rock-salt BaSe (Fm-3m): theory against experiment

### Electronic dielectric constant
| source | value | notes |
|---|---|---|
| r2SCAN+rVV10 with independent particles and G0W0's gap, on the r2SCAN+rVV10 structure | 4.39 | calculated |
| r2SCAN+rVV10 | 4.83 | calculated |
| r2SCAN and r2SCAN+rVV10 | 4.79 | calculated |
| DFT-PBEsol | 5.493 | calculated |
| GAM | 4.957 | calculated |
| PBE0 | 4.62 | calculated |
| r2SCAN0 | 4.4 | calculated |
| r2SCAN+rVV10 with independent particles and r2SCAN+rVV10's gap, on the r2SCAN+rVV10 structure | 5.11 | calculated |
| HSE06+D3 | 4.79 | calculated |
| B3LYP | 4.5 | calculated |
| DFT-PBE | 5.23 | calculated |
| hybrid DFT (HSE06) | 4.67 | calculated |
| DFT (LDA) | 5.649 | calculated |
| DFT (r2SCAN) | 4.752 | calculated |
| measured | 4.97 | rock-salt |
| measured | 4.9 | rock-salt |

### LO phonon
| source | value | notes |
|---|---|---|
| B3LYP | 167 cm⁻¹ | calculated |
| DFT-PBEsol | 169 cm⁻¹ | calculated |
| PBE+D3 | 170 cm⁻¹ | calculated |
| r2SCAN+D4 | 173 cm⁻¹ | calculated |
| r2SCAN0 | 176 cm⁻¹ | calculated |
| revPBE | 161 cm⁻¹ | calculated |
| DFT (r2SCAN) | 172 cm⁻¹ | calculated |
| HSE06+D3 | 181 cm⁻¹ | calculated |
| hybrid DFT (HSE06) | 171 cm⁻¹ | calculated |
| DFT-PBE | 164 cm⁻¹ | calculated |
| RPBE | 159 cm⁻¹ | calculated |
| DFT (LDA) | 172 cm⁻¹ | calculated |
| r2SCANh | 173 cm⁻¹ | calculated |
| PBE0 | 172 cm⁻¹ | calculated |
| measured | 156 cm⁻¹ | - |

### Density
| source | value | notes |
|---|---|---|
| DFT-PBE | 4.868 g/cm³ | calculated |
| DFT (r2SCAN) | 4.89 g/cm³ | calculated |
| DFT (LDA) | 5.192 g/cm³ | calculated |
| derived from the RPA on the volume (on r2SCAN's orbitals) | 4.987 g/cm³ | calculated |
| r2SCANh | 4.9 g/cm³ | calculated |
| r2SCAN+rVV10 | 4.98 g/cm³ | calculated |
| hybrid DFT (HSE06) | 4.91 g/cm³ | calculated |
| DFT-PBEsol | 5.094 g/cm³ | calculated |
| HSEsol | 5.08 g/cm³ | calculated |
| measured | 5.02 g/cm³ | cubic, 298 K |
| measured | 4.937 g/cm³ | - |